DFT results

TASK gives Si on Hf's site near the interface of monoclinic HfO2(001) on amorphous SiO2 (1.3 Å into the monoclinic HfO2 from interface 1, at a site bonded to 7 O) (remark: one site in one model; the same calculation in HSE06 missed its lab check) a CTL (0/-2) relative to the m-HfO2 VBM of 4.98 eV.